Simulation summary

monoclinic NaBaScSi$_2$O$_7$ (No. 11), neutral O vacancy defect (site 3 of 5), 24 atoms per supercell, pure elements as reference
functional: r2SCAN+rVV10
formation energy: 6.24 eV

hexagonal HfPdNiAl (No. 186), neutral Pd on the Hf site, 32 atoms per supercell, pure elements as reference
functional: DFT (PBEsol)
formation energy: 1.76 eV

monoclinic La$_2$Cl$_5$At (No. 6), neutral At vacancy defect, 32 atoms per supercell, pure elements as reference
functional: DFT-LDA
remark: doubtful: it includes the strain energy of another functional's geometry
formation energy: 3.23 eV

monoclinic Zn$_{12}$In (No. 12), neutral Zn vacancy defect (site 3 of 3), In-rich case, periodic cell with 26 atoms
functional: DFT-LDA
remark: doubtful: it includes the strain energy of another functional's geometry
formation energy: 1.22 eV

trigonal La$_3$CuAl$_3$Si$_2$ (No. 157), neutral native Cu interstitial, 27 atoms per supercell, pure elements as reference
functional: hybrid DFT (HSE06)
remark: doubtful: it includes the strain energy of another functional's geometry
formation energy: 1.59 eV

monoclinic Ni$_8$Cu$_3$ (No. 12), neutral Cu on the Ni site (next to 2 Cu and 10 Ni), Ni-rich case, periodic cell with 33 atoms
functional: DFT (PBEsol)
formation energy: -0.06 eV

In3Ga3Al2As8 (R3m), neutral Al-on-In antisite (site 1 of 3), 64-atom cell, from the pure elements
functional: MS-B86bl
remark: doubtful: it includes the strain energy of another functional's geometry
formation energy: -0.84 eV

trigonal Ga$_2$Al$_4$N$_3$As$_3$ (No. 156), neutral Ga vacancy defect (4-fold site), 36 atoms per supercell, pure elements as reference
functional: DFT (PBEsol)
formation energy: -0.10 eV

SnSi3C (Cm), neutral Sn vacancy (4-fold site), 30-atom cell, from the pure elements
functional: DFT-LDA
formation energy: -0.54 eV

hexagonal ordered Hf$_{0.5}$Ti$_{0.5}$As$_{0.5}$P$_{0.5}$ (No. 186), neutral As vacancy defect, 32 atoms per supercell, pure elements as reference
functional: DFT (r2SCAN)
formation energy: 3.71 eV

trigonal RbMgIrCl$_6$ (No. 149), neutral Kr in an interstitial position, 27 atoms per supercell, pure elements as reference
functional: hybrid DFT (HSE06)
remark: doubtful: it includes the strain energy of another functional's geometry
formation energy: 0.65 eV

Mo3 Re1 S7 Te1 (Pm), point defect V(S)⁰ (site 2 of 7), relative to the pure elements, supercell of 24 atoms
functional: hybrid DFT (HSE06)
remark: doubtful: it includes the strain energy of another functional's geometry
formation energy: 3.39 eV

orthorhombic ordered In$_{0.2}$Al$_{0.8}$P$_{0.2}$As$_{0.8}$ (No. 44), neutral H in an interstitial position, 50 atoms per supercell, pure elements as reference
functional: DFT-LDA
remark: doubtful: it includes the strain energy of another functional's geometry
formation energy: 1.41 eV

orthorhombic UFeSi (No. 62), neutral Fe vacancy defect, 24 atoms per supercell, pure elements as reference
functional: PET-OMat-S (machine-learned potential)
formation energy: 1.62 eV

orthorhombic Hf$_2$TiN$_2$O$_3$ (No. 38), neutral O vacancy defect (site 1 of 4), 48 atoms per supercell, pure elements as reference
functional: DFT (PBEsol)
remark: doubtful
formation energy: 6.26 eV

trigonal Sr$_2$YS$_3$ (No. 164), neutral Y vacancy defect, 24 atoms per supercell, pure elements as reference
functional: DFT (r2SCAN)
formation energy: 1.86 eV

orthorhombic MgPtPdAu (No. 47), neutral Au vacancy defect, 32 atoms per supercell, pure elements as reference
functional: DFT (r2SCAN)
formation energy: 1.71 eV

orthorhombic CsKCdSn (No. 38), neutral Sn vacancy defect (site 1 of 2), 32 atoms per supercell, pure elements as reference
functional: DFT (PBEsol)
remark: doubtful
formation energy: 1.35 eV

orthorhombic GeSi$_2$ (No. 69), neutral Si vacancy defect (site 3 of 3), Si-rich case, periodic cell with 60 atoms
functional: PET-OMat-S (machine-learned potential)
formation energy: 2.89 eV

In5AlSb6 (P-4m2), neutral Sb-on-In antisite (site 2 of 3), 24-atom cell, from the pure elements
functional: DFT (r2SCAN)
formation energy: 1.82 eV

monoclinic ordered In$_{0.5}$Ga$_{0.25}$Al$_{0.25}$P (No. 6), neutral native P interstitial, 32 atoms per supercell, pure elements as reference
functional: DFT-LDA
remark: doubtful: it includes the strain energy of another functional's geometry
formation energy: 2.71 eV

monoclinic Sr$_3$Zn$_2$Al$_7$ (No. 12), neutral Sr vacancy defect (16-fold site), 36 atoms per supercell, pure elements as reference
functional: DFT (PBEsol)
formation energy: 2.14 eV

monoclinic Mg$_3$In$_2$SnO$_8$ (No. 8), neutral O vacancy defect (site 5 of 8), 28 atoms per supercell, pure elements as reference
functional: AM05
remark: doubtful: it includes the strain energy of another functional's geometry
formation energy: 4.27 eV

Sc2CoNiGa10 (P4/mmm), neutral Sc-on-Ga antisite (next to 2 Co, 7 Ga and 2 Sc), 28-atom cell, from the pure elements
functional: hybrid DFT (HSE06)
remark: doubtful: it includes the strain energy of another functional's geometry
formation energy: 0.05 eV

tetragonal La$_2$PdCu$_3$Ge$_4$ (No. 115), neutral Cu on the La site, 30 atoms per supercell, pure elements as reference
functional: DFT (PBEsol)
formation energy: 4.69 eV

Rb2CaZn2Se4 (C2/m), neutral Zn interstitial, 36-atom cell, from the pure elements
functional: PET-OMat-S (machine-learned potential)
formation energy: 1.65 eV

La8Bi4SbTe3 (R-3m), neutral Te vacancy, 32-atom cell, from the pure elements
functional: hybrid DFT (HSE06)
remark: doubtful: it includes the strain energy of another functional's geometry
formation energy: 4.47 eV

tetragonal Ag$_9$Zn$_2$Ga (No. 123), neutral Zn vacancy defect, 24 atoms per supercell, pure elements as reference
functional: DFT (PBEsol)
formation energy: 0.89 eV

orthorhombic Ti$_3$WSi$_8$ (No. 21), neutral Si vacancy defect (next to 5 Si, 4 Ti and 1 W), 24 atoms per supercell, pure elements as reference
functional: hybrid DFT (HSE06)
remark: doubtful: it includes the strain energy of another functional's geometry
formation energy: 2.10 eV

triclinic Mg$_2$Hg$_4$Se$_3$Te$_3$ (No. 1), neutral Hg vacancy defect (site 3 of 4), 36 atoms per supercell, pure elements as reference
functional: OFR2
remark: doubtful: it includes the strain energy of another functional's geometry
formation energy: 1.87 eV

tetragonal Pd$_9$Sn$_2$Bi (No. 123), neutral Sn on the Pd site (site 3 of 4), 24 atoms per supercell, pure elements as reference
functional: hybrid DFT (HSE06)
remark: doubtful: it includes the strain energy of another functional's geometry
formation energy: 1.90 eV

trigonal ordered GaSe$_{0.625}$S$_{0.375}$ (No. 156), neutral Se vacancy defect (site 4 of 5), 48 atoms per supercell, pure elements as reference
functional: HSE06+D3(BJ)
remark: doubtful: it includes the strain energy of another functional's geometry
formation energy: 3.21 eV